Simulation summary

Formula; Space group; System; Method; Remark; Result
SnS2; Pbcn; -; AM05; -; cell volume per atom 22.3 Å3/atom
Na2Zn2GeSn; P-6m2; -; GGA-PBEsol; -; "theoretical density 4.966 g/cm3; average distance from each atom to its closest neighbor 2.787 Å; a 4.556 Å; lattice constant c 6.847 Å; mean Na-site bond distance (CN = 12) 3.139 Å"
VCsS2; C2/c; -; GGA-PBEsol; -; net magnetic moment μ 0.09 μB/atom
CdLi2I4; Cmmm; -; OFR2; -; cell volume per atom 30.0 Å3/atom
Pb3HgS4; P-43m; -; LDA; doubtful: the cell and its end members may not have kept one structure; enthalpy of mixing ΔH_mix from the F-43m end members HgS and PbS 26.33 meV/atom
Pd2LuBaP2; P-3m1; lattice parameters set to BaLaPd2P2 values; HSE06; -; N(E) within ~0.2 eV of EF 0.182 states/eV per atom
Sr3BrCl5; Amm2; -; optB88-vdW; -; cell volume per atom 26.8 Å3/atom
InGa2PBi2; I-4m2; -; optB88-vdW; -; theoretical E_gap 0.00 eV
CuZnYSi2; I-4m2; -; HSE06; without LO-TO splitting; maximum zone-center phonon frequency (no LO-TO splitting) 483 cm⁻¹
In2AuNi2; P3m1; -; r²SCAN; -; out-of-plane (c-axis) ρλ product 17.36 10⁻¹⁶ Ω m²
PtHf2Se2S2Te2; Cm; -; B1WC; -; theoretical E_gap 0.73 eV
CaAuLi; Imm2; at 1.5 GPa; PET-OMat-S (machine-learned potential); without LO-TO splitting; maximum zone-center phonon frequency (no LO-TO splitting) 377 cm⁻¹